According to r²SCAN, Mg4 Nb1 O9 Ta1 (P3c1, trigonal) has a calculated smallest direct gap of 4.365 eV. According to GGA-PBEsol, Zn2CdSe3 (Cmc21) (on the lattice of Zn2CdS3) has a calculated E_gap of 1.47 eV.